Simulation summary

La₂AuTe in Cmcm, No. 63, gold-197 Mössbauer spectra by r2SCAN+rVV10 → ΔEQ(Au) 1.52 mm/s, Vzz(Au) 14.3 ×10²¹ V/m², EFG asymmetry (Au) 0.17
PtF₄ in Fdd2, No. 43 by r2SCAN meta-GGA → energy difference ΔE (non-polar reference minus polar structure) 285 meV atom⁻¹
Mg2CdPuO6 in R3 by r2SCAN+U → absolute local spin moment on Pu including SOC 0.00 μ_B, spin contribution to the total magnetic moment with SOC 0.00 μB per formula unit
CrIrBr₆ in C2, No. 5, iridium-193 Mössbauer spectra by r2SCAN+rVV10 → ΔEQ(Ir) 0.15 mm/s, Vzz(Ir) 0.93 ×10²¹ V/m², EFG asymmetry (Ir) 0.46
TiFeRhGe in F-43m by r2SCAN with spin–orbit coupling → local orbital moment on Fe for spin quantisation along the c axis 0.027 μ_B, local orbital moment on Rh for spin quantisation along the c axis 0.012 μ_B, Fe orbital moment for magnetization along the a axis 0.029 μ_B
HP-clinoenstatite MgSiO₃, cerium dopant on a magnesium site (Ce_{Mg}), reduced coordinates (0, 0.73, 0.25), position 4e by r2SCAN with HSE06 band edges → transition level ε(+/-) measured down from the CBM 0.59 eV, transition level ε(-/3-) measured down from the CBM 0.26 eV
ErSi in Cmcm, No. 63 by r2SCAN0 → formation energy per atom -0.91 eV atom⁻¹
La₈Ru₂C in C2/m, No. 12 by r2SCAN meta-GGA → Vzz(Ru) -9.60 ×10²¹ V/m², EFG asymmetry (Ru) 0.19, magnitude of CQ(Ru) 107 MHz, highest ν_NQR(Ru) 31.8 MHz, Vzz(C) 0.18 ×10²¹ V/m², EFG asymmetry (C) 0.06
TiV₂Co in Immm, No. 71 by r2SCAN with spin–orbit coupling → magnetocrystalline anisotropy constant 0.0049 MJ/m³, magnetic anisotropy energy (MAE) 0.0016 meV per magnetic atom
Fe₂Pt₃Zn in P4/mmm, No. 123 by r2SCAN with spin–orbit coupling → magnetocrystalline anisotropy constant 3.45 MJ/m³, magnetic anisotropy energy (MAE) 0.90 meV per magnetic atom, magnetocrystalline anisotropy field μ₀H_A 8.6 T, hardness parameter κ 2.06, BH_max limit 203 kJ/m³
Sr₄Sn₄O₁₁ in P1, No. 1 by r2SCAN with spin–orbit coupling → undoped Seebeck coefficient along the best-conducting direction at 900 K -8 uV/K
Ag₂MnSnS₄ in I-42m, No. 121 by r2SCAN with spin–orbit coupling → Mn orbital moment for magnetization along [014] 0.004 μ_B, Mn orbital moment for magnetization along the a axis 0.003 μ_B
α-Al₂O₃ in R-3c, No. 167, chlorine–hafnium defect pair (Cl_{O}–Hf_{Al}) by HSE06 hybrid DFT (remark: the host may rearrange around Cl_O–Hf_Al(-3); some electrons of Cl_O–Hf_Al(-3) may be the host's own; a lower state of Cl_O–Hf_Al(-3) may be missing; the host may rearrange around Cl_O(-1); some electrons of Hf_Al(-2) may be the host's own) → pair binding energy (energy released on pairing) for (Cl_{O}-Hf_{Al})³⁻ formed from Cl_{O}⁻ + Hf_{Al}²⁻ 1.73 eV
Mn5C2 in C2/c by r2SCAN with spin–orbit coupling → magnetocrystalline anisotropy constant 0.094 MJ/m³, magnetic anisotropy energy (MAE) 0.0085 meV per magnetic atom, magnetocrystalline anisotropy field μ₀H_A 1.2 T, hardness parameter κ 1.69, BH_max limit 8 kJ/m³
VNi₅Ga₄ in P4/mmm, No. 123 by r2SCAN meta-GGA → Curie temp. 131 K
ScCoAs in Pnma, No. 62 by r2SCAN with spin–orbit coupling → Sc orbital moment for magnetization along the b axis -0.010 μ_B, local orbital moment on Sc for spin quantisation along the c axis -0.007 μ_B, local orbital moment on Co for spin quantisation along the c axis 0.064 μ_B
Rb₂CrMoN₄ in R3, No. 146 by r2SCAN with spin–orbit coupling → local orbital moment on Cr for spin quantisation along the c axis -0.033 μ_B, local orbital moment on Mo for spin quantisation along the c axis -0.005 μ_B, orbital moment of Cr with magnetisation in the [1 0.08 0] direction -0.031 μ_B, orbital moment of Mo with magnetisation in the [1 0.08 0] direction -0.004 μ_B
Cu₂HgGeTe₂Se₂ in C2, No. 5 by GW (G0W0@HSE06) → computed minimum direct band gap 0.54 eV
C₁₅H₁₂MoN₂O₆ in P-1, No. 2 by r2SCAN+rVV10 shifted to the HSE06 gap → direct absorption coefficient at 589 nm 8.8 per μm
orthorhombic Zr₂WO₄(PO₄)₂, tungsten-on-zirconium antisite defect (W_{Zr}) by r2SCAN with HSE06 band edges → transition level ε(2+/+) measured from the VBM 2.78 eV, transition level ε(2+/+) measured down from the CBM 2.50 eV, transition level ε(+/0) measured from the VBM 3.68 eV, transition level ε(+/0) measured down from the CBM 1.59 eV, transition level ε(0/-) measured from the VBM 4.49 eV, transition level ε(0/-) measured down from the CBM 0.79 eV
Ba3Sr3Sb2N2 in P63/mmc by r2SCAN with spin–orbit coupling (remark: The undoped crystal's own electrons and holes change the coefficient by 10 μV/K or more up to 10¹⁸ per cm³ at 900 K, and the second set's often at heavier doping and lower temperature too. Those values hang on the gap, and on giving electrons and holes the same relaxation time. r2SCAN usually makes a gap too narrow. HSE06 gives these bands a gap of 1.25 eV) → 900 K thermoelectric power (TEP) without doping -18 uV/K
D022 VPt₃ in I4/mmm, No. 139 by r2SCAN with spin–orbit coupling → local orbital moment on V for spin quantisation along the c axis 0.059 μ_B
BaMgP in P4/nmm, No. 129 by r2SCAN+rVV10 → magnetization M 0.00 Bohr magnetons per atom
SrIr₃Zn₂ in P6/mmm, No. 191 by r2SCAN meta-GGA → shear modulus of elasticity 33.1 GPa, Young modulus 92.9 GPa, Ranganathan–Ostoja-Starzewski anisotropy index 7.6
Na₅Co₂S₅ in I4mm, No. 107 by r2SCAN with spin–orbit coupling → magnetocrystalline anisotropy constant 0.54 MJ/m³, magnetic anisotropy energy (MAE) 0.42 meV per magnetic atom
Mn₂FeGa in Imm2, No. 44 by r2SCAN meta-GGA → nearest-neighbour bond length d(Mn–Ga) 2.61 Å
Sn(SCN)₂ in P-1, No. 2 by r2SCAN+rVV10 → square root of the a-axis mean-square displacement of Sn at 298 K 0.180 Å, rms displacement of Sn along the b axis at 298 K 0.147 Å, square root of the c-axis mean-square displacement (MSD) of Sn at 298 K 0.178 Å, square root of the a-axis mean-square displacement of C at 298 K 0.178 Å, rms displacement of C along the b axis at 298 K 0.138 Å, square root of the c-axis mean-square displacement (MSD) of C at 298 K 0.161 Å
Bi₆GeTe₁₀ in R-3m, No. 166, holes in the valence band by r2SCAN with spin–orbit coupling (remark: The undoped crystal's own electrons and holes change the coefficient by 10 μV/K or more up to 10¹⁹ per cm³ at 300 K, up to 10²⁰ at 600 K and up to 10²⁰ at 900 K, and the second set's often at heavier doping and lower temperature too. Those values, of which some even have their sign reversed, hang on the gap, and on giving electrons and holes the same relaxation time. r2SCAN usually makes a gap too narrow. HSE06 gives these bands a gap of 0.02 eV) → absolute Seebeck coefficient S(T = 900 K) at doping level N = 1e+19 cm⁻³ 0 uV/K
AuGaSn in P-1, No. 2, gold-197 Mössbauer spectra by r2SCAN meta-GGA → ΔEQ(Au) -0.92 mm/s, Vzz(Au) -7.85 ×10²¹ V/m², EFG asymmetry (Au) 0.84
Y₄Cu₃Al in Pmm2, No. 25 by r2SCAN meta-GGA → mean atomic volume 22.5 Å3/atom
LaMgPt₂Ge₂ in P-3m1, No. 164 by r2SCAN meta-GGA → Vzz(Pt) 16.4 ×10²¹ V/m², EFG asymmetry (Pt) 0.00
Ba₂MnS₄ in I4/mmm, No. 139 by r2SCAN with spin–orbit coupling → local orbital moment on Mn for spin quantisation along the c axis 0.007 μ_B, Mn orbital moment for magnetization along the a axis 0.002 μ_B